Computed values

trigonal Sn3Ti2S7Se3 (P3m1, #156) / PET-OMAD-S+D3(BJ) (machine-learned potential) / formation energy -0.82 eV/atom
MgZn4S3Te2 (Imm2), +2% uniaxial strain along [100] / PET-OMat-S (machine-learned potential) / energy relative to the unstrained cell 2.072 meV/atom / uniaxial stress, positive in tension 1.351 GPa
rhombohedral SnNiO3 (R-3, #148), -2.25% uniaxial strain along [11-20] / rigid-ion Morse (force field) / lowest optical phonon at the zone centre (negative if imaginary) 146.3 cm⁻¹
L10 RhV, on the lattice of VPt / LDA / density of states within about 0.2 eV of the Fermi level 1.200 states/eV per atom / mean Fermi velocity 4.395 10⁵ m/s / largest spin moment on one atom 0.000 μB
hexagonal GaRh3CaGe (P-6m2, #187) / r2SCAN / volume 17.1 Å³/atom
tetragonal V3Ge (P4/mmm, #123) / HISS / computed band gap 0.00 eV [lab value: V3Ge (A15, Pm-3n): band gap = 0 eV (a metal, no gap)]
InGa2BSb4 (R3m) / MACE-MPA-0 (machine-learned potential) / elastic constant C44 18.10 GPa / Poisson's ratio (Hill average) 0.317 / Vickers hardness (empirical estimate) 3.106 GPa / longitudinal speed of sound in a polycrystal 3.732 km/s / transverse speed of sound in a polycrystal 1.931 km/s / elastic Debye temperature 211.2 K
HfZrN2 (P63/mmc) / LDA / formation energy -2.23 eV/atom
cubic GaCoHfMg (F-43m, #216) / r2SCAN (remark: doubtful: a missing or small moment may come from starting with too little spin, or none; without LO-TO splitting) / highest zone-center phonon 293 cm-1
orthorhombic InCo2Y2 (Immm, #71) / PBEsol+SOC / density of states within about 0.2 eV of the Fermi level 0.854 states/eV per atom / largest spin moment on one atom 0.319 μB / largest orbital moment on one atom, in size 0.018 μB
tetragonal GaAlAgLiS4 (I-4, #82) / LAK / formation energy -1.12 eV/atom
hexagonal BiIn2Ni3 (P-6m2, #187) / optB88-vdW / lowest optical phonon at the zone centre (negative if imaginary) 76.58 cm⁻¹
tetragonal Cr2AgScO8 (I-4m2, #119) / PET-OMat-S (machine-learned potential) (remark: without LO-TO splitting) / highest zone-center phonon 864 cm-1
tetragonal Cu2Be (I4/mmm, #139) / PBEsol / lowest optical phonon at the zone centre (negative if imaginary) 188.5 cm⁻¹ / resistivity from phonons at 300 K (in the basal plane) 3.762 μΩ cm / resistivity from phonons at 300 K (along c) 5.203 μΩ cm / electron-phonon coupling constant λ 0.260 / electrons' mean free path at 300 K 18.11 nm
tetragonal SnZnAgTi (P4mm, #99) / r2SCAN / density of states within about 0.2 eV of the Fermi level 0.501 states/eV per atom / mean Fermi velocity 3.699 10⁵ m/s / Drude plasma energy (mean over directions) 3.667 eV / Drude plasma energy (in the basal plane) 4.301 eV / Drude plasma energy (along c) 1.829 eV / resistivity times mean free path, ρλ (mean over directions) 17.04 10⁻¹⁶ Ω m²
YPdCu4 (R3m) / PBEsol (remark: doubtful: the average over energy may be far from the value at the Fermi level itself, and can even change the other way) / density of states within about 0.2 eV of the Fermi level 0.534 states/eV per atom
PtSbTe (Pmn21) / r2SCAN+SOC / volume 25.1 Å³/atom
hexagonal Ni3ZrSi2 (P6/mmm, #191) / PBEsol / magnetic moment 0.12 μB/atom
4H-SiC, +4.5% shear strain between [0001] and [1-100] / HSE06 / mean distance to the nearest neighbour 1.870 Å / shortest distance from C to its first shell of neighbours 1.868 Å / longest distance from C to its first shell of neighbours 1.901 Å
orthorhombic Mn5As (Cmmm, #65) / r2SCAN (remark: doubtful: it relaxed to a cell whose proportions differ from the given one's by over 8%) / longitudinal speed of sound in a polycrystal 4.409 km/s / transverse speed of sound in a polycrystal 2.708 km/s / elastic Debye temperature 357.6 K
orthorhombic Ni2Ti (Cmcm, #63), +2% uniaxial strain along [010] / PBEsol / volume 12.0 Å³/atom
orthorhombic PdPt3V2 (Pmm2, #25) / PBEsol / bulk modulus 265 GPa
monoclinic AuCrSe4 (P2/m, #10) / SevenNet-0 (machine-learned potential) / formation energy -0.26 eV/atom
monoclinic ordered NbAs0.25P0.75 (C2, #5) / optB88-vdW / density of states within about 0.2 eV of the Fermi level 0.131 states/eV per atom